DFT results

According to HSE06, the AgSbS2 (100) surface [P4mm] (11.0 Å film) has an E_vac − E_CBM of 3.84 eV. According to PBEsol, the Sb2Se3 (010) surface [P2_1/m] (4.0 Å film) has an E_vac − E_CBM of 3.77 eV. Experimentally, Sb2Se3 (Pnma) has an electron affinity of 4.15 eV. At the HSE06 level, the Bi2SeO6 (110) surface [Ccce] (10.7 Å film) shows an E_vac − E_CBM of 3.32 eV. At the r2SCAN+D3(BJ) level, a sheet of CdCl2-type CdBr2 [R-3m] (3 layers) shows an E_vac − E_CBM of 3.96 eV. At the r²SCAN level, a (100) film of MnGe4Se5 (about 9 Å thick, with Pb for the outermost Ge) shows an E_vac − E_CBM of 2.90 eV. According to HSE06, the KTlI2 (11-20) surface [R-3m] (4.9 Å film) has an E_vac − E_CBM of 1.77 eV. According to HISS, the (100) surface of NaO2Cl [C2/c] (11.6 Å film) has an E_vac − E_CBM of 1.29 eV. According to r²SCAN, the ordered Cd0.2Zn0.8Se0.8Te0.2 (010) surface [Imm2] (4.1 Å film) has an E_vac − E_CBM of 3.27 eV. At the HSE06 level, the (100) surface of Ba3SiCl2 [Immm] (9.4 Å film) shows an E_vac − E_CBM of 1.92 eV. At the HSE06 level, a 2D sheet of Cu2TeCl6 shows an E_vac − E_CBM of 4.25 eV. At the r2SCAN+D3(BJ)-ATM level, the CuBiO3 (001) surface [P2_1/c] (4.2 Å film) shows an E_vac − E_CBM of 4.97 eV. At the HISS+SOC level, a 2D sheet of ZrPtSSe3 (remark: doubtful) shows an E_vac − E_CBM of 4.60 eV. At the MS1 level, the La2AuP2O (110) surface [C2/m] (4.0 Å film) shows an E_vac − E_CBM of 2.55 eV. According to HSE06, the (110) surface of chalcopyrite CuBSe2 [I-42d] (5.6 Å film) has an E_vac − E_CBM of 4.11 eV. According to LDA, a (010)-cut slab of SiS2 (about 12 Å thick) has an E_vac − E_CBM of 3.91 eV. At the PBEsol level, the (110) surface of GeTe2 [I-42d] (8.3 Å film) shows an E_vac − E_CBM of 4.16 eV. At the HISS level, a sheet of SnGeSTe [Pm] (1 layer) (remark: doubtful) shows an E_vac − E_CBM of 4.19 eV. According to LDA+U, the chalcopyrite CuGaSe2 (110) surface (5.9 Å film) has an E_vac − E_CBM of 5.03 eV. Experimentally, CuGaSe2 (I-42d) has an electron affinity of 4 eV. According to PBEsol+D3(BJ), the (010) surface of MgCdZnSe3 [Imm2] (8.3 Å film) has an E_vac − E_CBM of 4.05 eV. At the HSE06 level, the (11-20) surface of AgGaTe2 [R3m] (8.9 Å film) shows an E_vac − E_CBM of 4.14 eV. According to r2SCAN+rVV10, the ordered Mg0.4Zn0.6S0.8Te0.2 (11-20) surface [R3m] (3.9 Å film) has an E_vac − E_CBM of 3.22 eV. At the r²SCAN level, a 2D sheet of TiSn2Pt2Se10 shows an E_vac − E_CBM of 5.43 eV. According to PBEsol, the BaNiF6 (11-20) surface [R-3m] (3.7 Å film) has an E_vac − E_CBM of 6.72 eV. At the PBEsol level, the ordered Mg0.5Cd0.5S0.5Se0.5 (010) surface [Pmc2_1] (21.5 Å film) shows an E_vac − E_CBM of 4.47 eV. According to HSE06, the CsSnFBr2 (010) surface [P2_1/m] (13.1 Å film) (remark: doubtful: the cells may differ in a second way, such as a distortion that only some of them made, so their differences needn't come from the stated change) has an E_vac − E_CBM of 2.02 eV. At the GAM level, the (100) surface of Sr2ZnPAs [Cmc21] (4.2 Å film) shows an E_vac − E_CBM of 2.66 eV. According to r²SCAN, the ZnAlNO (100) surface [Pca2_1] (8.2 Å film) has an E_vac − E_CBM of 3.46 eV. At the MS-B86bl level, the (110) surface of ScNbO4 [C2/m] (11.1 Å film) shows an E_vac − E_CBM of 3.01 eV. According to HSE06, the ordered Na0.8Li0.2I (010) surface [Immm] (12.7 Å film) has an E_vac − E_CBM of 1.86 eV. At the PBEsol level, the Pb4O2SBr2 (010) surface [C2/m] (6.1 Å film) shows an E_vac − E_CBM of 3.63 eV. At the PBEsol level, the Cs2CaF4 (001) surface [I4/mmm] (14.7 Å film) shows an E_vac − E_CBM of 0.58 eV. At the PBEsol level, the (100) surface of CsAc2F7 [Cmmm] (3.9 Å film) shows an E_vac − E_CBM of 2.25 eV.